Calculated properties

Formula & Symmetry & System & Method & Remark & Result \\
\hline
TaNbAgS$_4$ & P3m1 & 2D sheet, 2 layers & r2SCAN+D3(BJ)-ATM & - & electronic DOS in a window of about ±0.2 eV centered on the Fermi energy 0.373 states/eV per atom \\
Zn$_4$Ge$_4$Te$_3$Se & P3m1 & - & MACE-MPA-0 (machine-learned potential) & doubtful: the cell and its end members may not have kept one structure & E$_{mix}$ (ref. ZnGeTe and ZnGeSe, both P3m1) 2.800 meV atom⁻¹ \\
Sr$_2$Ca$_2$Mg & I4/mmm & (1 1 0) facet, 8.8 Å film & PBEsol & - & workfunction 2.75 eV \\
ScTiAl$_6$ & P4/mmm & - & HISS & - & electronic DOS in a window of about ±0.4 eV centered on the Fermi energy 0.306 states/eV per atom \\